Calculated properties

optB88-vdW run on trigonal In3Ga5Se6S2 [P3m1], neutral gallium-site vacancy (site 5 of 5), calculated in a cell of 48 atoms finished: calculated E_LUMO − E_HOMO = 0.000 eV
optB86b-vdW run on monoclinic PbCd3Se4 [Pm], arsenic-for-selenium substitution (site 1 of 4), doped with 25% arsenic finished: calculated E_LUMO − E_HOMO = 0.000 eV
r²SCAN+rVV10+SOC run on SnSi6Ge7 [Cm], neutral Si vacancy (site 4 of 6), 42-atom cell finished: calculated E_LUMO − E_HOMO = 0.000 eV
PBEsol0 run on NaAuS2O8 [P21/c], neutral S interstitial, 48-atom cell finished: calculated E_LUMO − E_HOMO = 2.654 eV